DFT results

cesium lithium bismuth antimonide (Cs₂Li₄BiSb) (space group #25) / GGA-PBEsol / electron effective mass m*: 0.18 mₑ
potassium yttrium thallium iodide (K₂YTlI₆) (space group #146) / r2SCAN+D3(BJ)-ATM / electron effective mass m*: 0.88 mₑ
Al4PAs2Sb (space group R3m) / SCAN / electron effective mass m*: 0.33 mₑ
Li4HF3 (space group Pm-3m) / r2SCAN+D4 / electron effective mass m*: 1.24 mₑ
magnesium zinc tin arsenide (MgZnSn₂As₄) (space group #82) / HSE12s+SOC / electron effective mass m*: 0.07 mₑ
magnesium cadmium zinc telluride (Mg₂CdZn₂Te₅) (space group #160) / GGA-PBEsol / electron effective mass m*: 0.10 mₑ
Tl₃InH₄S₄ (space group #1) / SOGGA / electron effective mass m*: 0.28 mₑ
CaInAsO (space group #186) / DFT-LDA / electron effective mass m*: 0.11 mₑ
Ag₂ZnSiSe₂S₂ (space group #5) / HSE06 hybrid DFT / electron effective mass m*: 0.19 mₑ
Ba₄PIBr₄ (space group #8) / GGA-PBEsol / electron effective mass m*: 0.51 mₑ
silver copper tantalum telluride (Ag₂CuTaTe₄) (space group #111) / HSE06 hybrid DFT / electron effective mass m*: 1.02 mₑ
CaPb₂Br₂Cl₄ (space group #8) / vdW-DF-C09 / electron effective mass m*: 0.59 mₑ
RbBrCl₂ (space group #194) / GGA-PBEsol / electron effective mass m*: 1.26 mₑ
LaScO₃ (lanthanum scandate) (space group #187) / r2SCAN meta-GGA / electron effective mass m*: 0.56 mₑ
cesium gold bromide (Cs₂AuBr) (space group #160) / r2SCAN meta-GGA / electron effective mass m*: 0.43 mₑ
Be2GeSiP4 (space group I-4) / GAM / electron effective mass m*: 0.35 mₑ